formula	symmetry	theory	tuned share of exact exchange at short range [%]	spread of the Wannier function that it's tuned on [Å²]
Ca$_{3}$MoO$_{6}$	P2$_{1}$/c	an optimally tuned hybrid (PBE-based)	21.3	1.24